Computed values

| Crystal | System | Theory | Remark | Result |
|---|---|---|---|---|
| bare W(110) slab | reaction Hf(NMe2)4 → C8H23HfN4* + H* (by C-H scission; Hf(NMe2)4 = tetrakis(dimethylamido)hafnium) at a full inhibitor layer of ethanethiol (bound by EtSH → C2H5S* + ½ H2; 6.1 per nm²), 1.48 nm² slab cell, gas phase at 10 Pa | transition-state theory on r2SCAN+rVV10 | not checked against measurements; other bonds change too; the inhibitors move aside, over an unknown barrier; with estimated vibrations | log10 kr (reverse reaction, kr in s⁻¹) at 250 °C 8.8 |
| bare Co(0001) slab | reaction Hf(NMe2)4 → C8H23HfN4* + H* (by C-H scission; Hf(NMe2)4 = tetrakis(dimethylamido)hafnium) at a full inhibitor layer of 3-hexyne (bound by hexyne → C6H9* + ½ H2; 3.4 per nm²), 1.47 nm² slab cell, gas phase at 10 Pa | transition-state theory on optB88-vdW//r2SCAN+rVV10 | not checked against measurements; a higher saddle may lie on the way; a product has no bond to the surface, and might desorb; with estimated vibrations | log10 kr (reverse reaction, kr in s⁻¹) at 250 °C 2.5 |
| clean TiN(100) | reaction [C2H3O2]* + Zr(NMe2)4 → NMe2* + [C2H3O2]Zr(NMe2)3* (Zr(NMe2)4 = tetrakis(dimethylamido)zirconium) at a full inhibitor layer of acetic acid (bound by AcOH → C2H3O2* + ½ H2; 5.6 per nm²), 1.78 nm² slab cell, gas phase at 10 Pa | transition-state theory on optB88-vdW//r2SCAN+rVV10 | not checked against measurements; a higher saddle may lie on the way; an unconfirmed saddle; with estimated vibrations | log10 kr (reverse reaction, kr in s⁻¹) at 250 °C 1.1 |
| bare Ru(0001) slab | reaction [C2H3O2]* + MoO2Cl2 → Cl* + [C2H3O2]MoO2Cl* at a full inhibitor layer of acetic acid (bound by AcOH → C2H3O2* + ½ H2; 7.6 per nm²), less one molecule per cell,, 1.57 nm² slab cell, gas phase at 10 Pa | transition-state theory on rev-vdW-DF2//r2SCAN+rVV10 | not checked against measurements; from a constrained structure, not a true saddle; the top may be a constrained point on the way into the layer; with estimated vibrations | log10 kr (reverse reaction, kr in s⁻¹) at 400 °C 10.8 |
| bare Cu(111) slab | reaction C2H5O* + H2O → EtOH + OH* at a full inhibitor layer of ethanol (bound by EtOH → C2H5O* + ½ H2; 4.7 per nm²), 1.48 nm² slab cell, gas phase at 10 Pa | transition-state theory on r2SCAN+rVV10 | this method missed its lab check on layers' densities and losses | log10 kr (reverse reaction, kr in s⁻¹) at 250 °C 11.5; Arrhenius activation energy for desorption of the gaseous product at 250 °C 0.72 eV; log10 of the pre-exponential factor for product desorption in s⁻¹ at 250 °C 17.1; log10 k_des (k_des in s⁻¹) for the gaseous product at 250 °C 10.1; log10 of the reactive sticking probability at 250 °C -3.4 |
| amorphous HfO2 with 6.7 OH per nm² | reaction O-H* + Hf(OtBu)4 → O-Hf(OtBu)3* + tBuOH (Hf(OtBu)4 = tetrakis(tert-butoxo)hafnium) at a full inhibitor layer of (dimethylamino)trimethylsilane (bound by SiMe3(NMe2) + H* → SiC3H9* + C2H7N; 2.5 per nm²), 1.19 nm² cell, gas at 10 Pa | transition-state theory on rev-vdW-DF2//r2SCAN+rVV10 | not checked against measurements; a surface atom is drawn up, over an unknown barrier; from a constrained structure, not a true saddle; one patch of a glass that a learned potential made; the top may be a constrained point on the way into the layer; with estimated vibrations | log10 kr (reverse reaction, kr in s⁻¹) at 250 °C 10.5; log10 of the reactive sticking probability at 250 °C -18.6 |
| Cu2O(100) with 5.6 bridging OH per nm² (a model of copper's native oxide) | reaction [C6H6N]* + HfCl4 → Cl* + [C6H6N]HfCl3 at a full inhibitor layer of aniline (bound by aniline + OH* → C6H6N* + H2O; 4.2 per nm²), 1.43 nm² cell, gas at 10 Pa | transition-state theory on optB88-vdW//r2SCAN+rVV10 | not checked against measurements; from a constrained structure, not a true saddle; in the adsorbed product the ligand only bridges to the surface; with estimated vibrations | log10 kr (reverse reaction, kr in s⁻¹) at 250 °C 7.5 |
| amorphous SiO2 surface with an OH density of 4.1 nm⁻² | reaction [C2F3O2]* + Ru(EtCp)2 → EtCp* + [C2F3O2]Ru(EtCp) (Ru(EtCp)2 = bis(ethylcyclopentadienyl)ruthenium) at a full inhibitor layer of CF3COOH (bound by CF3COOH + OH* → C2O2F3* + H2O; 3.4 per nm²), 1.45 nm² slab cell, gas phase at 10 Pa | transition-state theory on optB88-vdW//r2SCAN+rVV10 | not checked against measurements; from a constrained structure, not a true saddle; one patch of a glass that a learned potential made; the slab has a lower form; with estimated vibrations | log10 kr (reverse reaction, kr in s⁻¹) at 250 °C 6.1; log10 of the reactive sticking probability at 250 °C -29.6 |
| amorphous InGaZnO4 with 6.9 OH per nm² | reaction [C4H9S]* + HfCl4 → Cl* + [C4H9S]HfCl3 at a full inhibitor layer of butanethiol (bound by BuSH + OH* → C4H9S* + H2O; 5.2 per nm²), 1.16 nm² cell, gas at 10 Pa | transition-state theory on r2SCAN+rVV10 | not checked against measurements; from a constrained structure, not a true saddle; in the adsorbed product the ligand only bridges to the surface; one patch of a glass that a learned potential made; the slab has a lower form; with estimated vibrations | log10 kr (reverse reaction, kr in s⁻¹) at 250 °C 5.8 |
| bare Mo(110) | reaction Ru(tmm)(CO)3 → C7H5O3Ru* + H* (by C-H scission; Ru(tmm)(CO)3 = tricarbonyl(trimethylenemethane)ruthenium) at a full inhibitor layer of bis(dimethylamino)dimethylsilane (bound by SiMe2(NMe2)2 → SiC6H17N2* + ½ H2; 2.0 per nm²), 1.54 nm² cell, gas at 10 Pa | transition-state theory on rev-vdW-DF2//r2SCAN+rVV10 | not checked against measurements; an unconfirmed saddle; the inhibitors move aside, over an unknown barrier; with estimated vibrations | log10 kr (reverse reaction, kr in s⁻¹) at 250 °C 9.8; log10 of the reactive sticking probability at 250 °C -1.9 |
| amorphous Ta2O5 surface with an OH density of 4.7 nm⁻² | reaction [C2H5O]* + MoCl5 → Cl* + [C2H5O]MoCl4 at a full inhibitor layer of ethanol (bound by EtOH + OH* → C2H5O* + H2O; 4.7 per nm²), less one molecule per cell,, 1.27 nm² slab cell, gas phase at 10 Pa | transition-state theory on rev-vdW-DF2//r2SCAN+rVV10 | not checked against measurements; from a constrained structure, not a true saddle; in the adsorbed product the ligand only bridges to the surface; one patch of a glass that a learned potential made; the slab has a lower form; the top may be a constrained point on the way into the layer; with estimated vibrations | log10 kr (reverse reaction, kr in s⁻¹) at 400 °C 6.3 |
| amorphous Al2O3 with 7.2 OH per nm² | reaction W(CO)6 → W(CO)5* + CO, 1.11 nm² cell, gas at 10 Pa | transition-state theory on ωB97M-V//r2SCAN+rVV10 | r2SCAN+rVV10 missed its lab check on sticking probabilities; one patch of a glass that a learned potential made; other bonds change too; the slab has a lower form | log10 kr (reverse reaction, kr in s⁻¹) at 250 °C 4.8; log10 of the reactive sticking probability at 250 °C -11.0 |
| a-Si3N4 with 4.3 NH2/nm² and 4.3 NH/nm² | reaction [C2H3O2]* + Hf(MeCp)2Me2 → Me* + [C2H3O2]Hf(MeCp)2Me (Hf(MeCp)2Me2 = dimethylbis(methylcyclopentadienyl)hafnium) at a full inhibitor layer of acetic acid (bound by AcOH + NH2* → C2H3O2* + NH3; 4.3 per nm²), less one molecule per cell,, 1.16 nm² slab cell, gas phase at 10 Pa | transition-state theory on optB88-vdW//r2SCAN+rVV10 | not checked against measurements; from a constrained structure, not a true saddle; its edge-sharing tetrahedra may be unusually reactive; one patch of a glass that a learned potential made; the slab has a lower form; with estimated vibrations | log10 kr (reverse reaction, kr in s⁻¹) at 250 °C -10.4; log10 of the reactive sticking probability at 250 °C -12.7 |
| bare Pt(111) slab | reaction MoCl5 → MoCl4* + Cl*, 1.07 nm² slab cell, gas phase at 10 Pa | transition-state theory on rev-vdW-DF2//r2SCAN+rVV10 | this method missed its lab check on sticking probabilities; its electronic state is in doubt | log10 kr (reverse reaction, kr in s⁻¹) at 250 °C 10.4 |
| amorphous TiO2 surface with an OH density of 4.1 nm⁻² | reaction O-H* + RuO4 → O-RuO3(OH)*, 1.46 nm² slab cell, gas phase at 10 Pa | transition-state theory on HSE06-D3(BJ)//r2SCAN+rVV10 | r2SCAN+rVV10 missed its lab check on sticking probabilities; its electronic state is in doubt; one patch of a glass that a learned potential made | log10 kr (reverse reaction, kr in s⁻¹) at 250 °C 8.7 |
| monoclinic ZrO2(-111), hydroxylated (4.5 bridging OH per nm²) | reaction O-H* + Hf(NMe2)4 → O-Hf(NMe2)3* + HNMe2 (Hf(NMe2)4 = tetrakis(dimethylamido)hafnium) at a full inhibitor layer of acetic acid (bound by AcOH + OH* → C2H3O2* + H2O; 4.5 per nm²), less one molecule per cell,, 1.33 nm² slab cell, gas phase at 10 Pa | transition-state theory on ωB97M-V//r2SCAN+rVV10 | not checked against measurements; from a constrained structure, not a true saddle; with estimated vibrations | log10 kr (reverse reaction, kr in s⁻¹) at 250 °C 8.0; log10 of the reactive sticking probability at 250 °C -0.6 |